Simulation summary

At the PBEsol level, neutral Vac_Fe (site 1 of 2) in Fe3CoB4 in Amm2 (24-atom host supercell) shows a near-Fermi-level density of states (DOS, window half-width ≈ 0.4 eV) of 0.673 states/eV per atom, a spin polarization around the Fermi energy of -29.34 %, a net spin magnetisation per cell of 6.59 μB and a largest single-site spin moment (m_max) of 1.008 μB. At the LDA level, NbWSe2Te2 in P-6m2 (remark: doubtful) shows a near-Fermi-level density of states (DOS, window half-width ≈ 0.4 eV) of 0.491 states/eV per atom.